First-principles data

monoclinic zirconium dioxide, vacancy-gallium pair (Va_O–Ga_Zr), charge -2, spin 1/2, on the O site with 3 Zr at a mean 2.09 Å, about C1 symmetry, nucleus: Zr with 7 O at 2.05 to 2.28 Å, 3.38 Å from the atom with the most spin
functional: r²SCAN on HSE06 geometries
remark: hardly checked against measurements for such a metal; the orbital term is left out, and may be large; the isotropic part lacks core polarization; in a test radical the isotropic part was over 25% off the all-electron value
⁹¹Zr anisotropic hyperfine coupling constant b (A∥ = a + 2b): -1.48 MHz

ordered Hf0.5Zr0.5O2 (Pc), aluminum-aluminum pair (Al_Hf–Al_Hf), polar orthorhombic phase, Hf and Zr in alternate (001) planes, charge -1, spin 1/2, about C1 symmetry, nucleus: Zr with 7 O at 2.05 to 2.35 Å, 3.52 Å from the atom with the most spin
functional: PBEsol on HSE06 geometries
remark: this charge is never the stable one; the isotropic part lacks core polarization
⁹¹Zr anisotropic hyperfine coupling constant b (A∥ = a + 2b): -0.45 MHz